DFT results

crystal; symmetry; case; method; density of states within about 0.2 eV of the Fermi energy [states/eV per atom]; mean carrier speed at the Fermi energy [10⁵ m/s]; elastic strain energy [meV atom⁻¹]; uniaxial tensile stress (negative in compression) [GPa]
β-Sn; I41/amd; +1.5% uniaxial strain along [100]; r2SCAN+rVV10; 0.439; 13.34; 0.905; 0.856